Q: What does r²SCAN+U give for the (11-20) surface of hexagonal cuprous chromite in P63/mmc (outermost layer CuCrO2, subsurface CuCrO2)?
A: The outer atoms move out from slab middle (Cu) is -0.18 Å, the outer atoms move out from slab middle (O) is -0.05 Å and the outer atoms move out from slab middle (Cr) is -0.16 Å.

Task: estimate the HSE06 result for the (11-1) surface of monoclinic copper(II) fluoride in P21/c (outermost layer F, subsurface F and 2 Cu, from the bulk band edges).
Answer: ionization potential 9.08 eV

Q: What does CCSD(T) embedded in RPA+ give for B migration by the interstitial mechanism in HfO2 (polar orthorhombic, charge -1) (remark: this method missed its lab check)?
A: The migration barrier (along [1 0 0]) is 1.19 eV.

Task: estimate the r²SCAN result for the (010) surface of α'-strontium orthosilicate in Pnma (outermost layer O, subsurface Sr2SiO2).
Answer: filled surface states above valence top 0.17 eV, empty surface states below conduction bottom 1.08 eV and tensile surface stress averaged over directions -0.3 N/m

Q: What does HSE06 give for Cl at the S position in tetragonal TlLiS in P4/nmm?
A: The transition level above valence band (+1/0) is 1.51 eV and the transition level below conduction band (+1/0) is 0.00 eV.

Task: estimate the r²SCAN with HSE06 band edges result for Fe at the Al position in α-alumina in R-3c.
Answer: unpaired electrons (charge +2) 3, unpaired electrons (charge +1) 2, unpaired electrons (charge 0) 5, unpaired electrons (charge -1) 4 and unpaired electrons (charge -2) 3

Task: estimate the r²SCAN result for a dilute Al impurity in orthorhombic RuZr3O in Cmcm (remark: it replaces Ru; with a chemical potential of -1.31 eV for the replaced atom).
Answer: heat of solution from its element -0.77 eV

Task: estimate the r²SCAN+rVV10 result for the (130) surface of SrLaAuTe2S in Cmcm (ending in Au over S).
Answer: outer atoms move out from slab middle (Au) -0.69 Å